## wurtzite ZnO in P63mc
DFT (PBEsol) results
ΔE_f: -1.49 eV/atom
expt.: formation enthalpy -348 kJ/mol (298 K)

## Sn4Cu3Au in C2, neutral Sn_Au, 32 atoms per supercell
PBE+D3(BJ) results
D(E) averaged from about 0.4 eV below to about 0.4 eV above E_F: 0.339 states/eV per atom

## SnPb2Hg in Cm
PET-OMAD-S (machine-learned potential) results
remark: doubtful
ΔE_f: 0.01 eV/atom

## Ga4AlN5 in I-4, (100) surface, 3.5 Å film
DFT (PBE) results
remark: doubtful: it includes the strain energy of another functional's geometry
surface formation energy: 2.69 J m-2

## nickel monosilicide(001) surface in Pmmn, 9.4 Å thick film
DFT (PBE) results
remark: doubtful: it includes the strain energy of another functional's geometry
surface formation energy: 1.87 J m-2

## tin dioxide, P_O in a sheet, x_P = 12.5%
LAK results
cell spin magnetic moment: 1 Bohr magnetons
largest single-site spin moment (m_max): 0.325 Bohr magnetons

## In2AsBi in P4mm, isolated sheet, thickness of 3 layers
r2SCAN+D3(BJ) results
mean nearest-neighbour (NN) spacing: 2.858 Å
thickness d from the bottommost to the topmost atom: 13.97 Å
average interlayer spacing: 5.214 Å

## CrKCs2F6 in Fm-3m
DFT (r2SCAN) results
largest single-site spin moment (m_max): 2.847 Bohr magnetons

## InAuTe2 in R3m, Si_In, x_Si = 14.3%
DFT (PBEsol) results
D(E) averaged from about 0.4 eV below to about 0.4 eV above E_F: 0.237 states/eV per atom

## TaSiC2 in P63mc
DFT (PBEsol) results
remark: without LO-TO splitting
maximum zone-center phonon frequency (no LO-TO splitting): 711 cm⁻¹

## aluminum antimonide, neutral Al_i, 32-atom simulation cell, Sb-rich chemical potentials
DFT (LDA) results
defect formation enthalpy ΔH_f: 2.83 eV

## Mn2YGeC(100) surface in Cmcm, 7.4 Å thick film
DFT (PBEsol) results
magnetic moment per atom: 0.63 μB per atom

## In6AlBN2P6 in Imm2
PET-OMAD-S (machine-learned potential) results
volume per atom: 20.1 Å3/atom

## Cd9TeSe8 in Cm, middle pair
DFT (PBEsol) results
remark: doubtful: it includes the strain energy of another functional's geometry
energy of the pair relative to the two isolated defects: -0.032 eV

## Bi4PO4Cl(010) surface in C2/m, 7.7 Å thick film
vdW-DF-C09 results
conduction band minimum below the vacuum level: 3.47 eV

## Ti3ZrO8 in Cmmm
r2SCAN+rVV10 results
calculated E_gap: 2.34 eV

## IrLaGe3 in I4mm
DFT (PBEsol) results
D(E) averaged from about 0.2 eV below to about 0.2 eV above E_F: 0.312 states/eV per atom

## TiSiC2(11-20) surface in P63mc, 6.5 Å thick film
DFT (PBE) results
ionization potential (IP): 4.39 eV

## Pb2SSe(11-20) surface in R-3m, 8.5 Å thick film
CHGNet 0.3.0 (machine-learned potential) results
surface formation energy: 0.15 J m-2

## Ti2SiGe in C2/m, (010) surface, 3.6 Å film
DFT (r2SCAN) results
WF: 3.85 eV

## KAg in P4/mmm
DFT (LDA) results
ρ × λ parallel to the c axis: 43.40 10⁻¹⁶ Ω m²

## Hf2SrBaO6 in Cmmm, neutral O_i, 30-atom supercell, referenced to the pure elements
r2SCAN+D3(BJ)-ATM results
remark: doubtful: it includes the strain energy of another functional's geometry
defect formation enthalpy ΔH_f: 2.74 eV

## Ni3Ga4 in C2/m, (001) surface, 4.6 Å film
r2SCAN+rVV10 results
WF: 4.55 eV

## ZnHgSe2(11-20) surface in R3m, 6.2 Å thick film
DFT (LDA) results
ionization potential (IP): 5.56 eV

## lautite (CuAsS) in Pnma, (001) surface, 10.7 Å film
PBE+D4 results
WF: 4.79 eV

## rock-salt magnesium sulfide(001) surface in Fm-3m, 12.9 Å thick film
DFT (PBE) results
conduction band minimum below the vacuum level: 2.79 eV

## CoCu in P2/m, (001) surface, 22.3 Å film
DFT (PBEsol) results
WF: 5.01 eV

## hexagonal WC in P-6m2, Bi substituting for W, 1 in 18
DFT (PBE) results
D(E) averaged from about 0.4 eV below to about 0.4 eV above E_F: 0.192 states/eV per atom

## RuPtGeSi in P21, (001) surface, 14.8 Å film
DFT (PBE) results
calculated E_gap: 0.00 eV

## Ge4Si3 in Cm, Sn substituting for Ge (site 4 of 8), 1 in 24
PBE0@PBE results
calculated largest eigenvalue gap in the neighborhood of the Fermi level: 1.564 eV
calculated occupied-unoccupied gap: 1.564 eV

## rock-salt sodium hydride
DFT (r2SCAN) results
calculated direct band gap: 5.260 eV

## SnGeO4(100) surface in Cmmm, 16.3 Å thick film
PBE0@PBE results
conduction band minimum below the vacuum level: 6.88 eV